Calculated properties

r²SCAN predicts that samarium pyrosilicate (P21/c) has a formation energy from the elements of -3.5 eV atom⁻¹.
r2SCAN+U predicts that Cu2Sr4O7 (C2/m) has a formation energy from the elements of -2.2 eV atom⁻¹.